First-principles data

| crystal | space group | case | functional | remark | result |
|---|---|---|---|---|---|
| Si11C | Cm | - | r²SCAN | - | electronic density of states near the Fermi level (within about 0.4 eV) 0.056 states/eV per atom |
| Li2CdPd | Fm-3m | Sb-on-Pd substitution (SbPd), 1 in 8 | optB88-vdW | - | electronic density of states near the Fermi level (within about 0.4 eV) 0.276 states/eV per atom |
| Co2CuS4 | Fd-3m | - | r²SCAN | - | electronic density of states near the Fermi level (within about 0.4 eV) 0.462 states/eV per atom; Co3S4–Cu3S4 mixing energy (Fd-3m endmembers as reference) -170.2 meV/atom |
| CoPtSi4 | R-3m | - | r²SCAN | - | electronic density of states near the Fermi level (within about 0.4 eV) 0.186 states/eV per atom |
| Ge3C | P-4m2 | - | PBE | - | electronic density of states near the Fermi level (within about 0.4 eV) 0.135 states/eV per atom |
| TiPdSi2 | P2_1/m | Nb-on-Ti substitution (NbTi), 25% Nb | PBE | doubtful: the average over energy may be far from the value at the Fermi level itself, and can even change the other way | electronic density of states near the Fermi level (within about 0.4 eV) 0.399 states/eV per atom |
| Ta2PdS6 | C2/m | neutral Ta monovacancy (VTa), 27-atom cell | PBE+D3(BJ) | - | electronic density of states near the Fermi level (within about 0.4 eV) 0.223 states/eV per atom |
| In5P3Bi2 | I-4m2 | Si-on-In substitution (SiIn) (site 3 of 3), 10% Si | PBE | - | electronic density of states near the Fermi level (within about 0.4 eV) 0.153 states/eV per atom |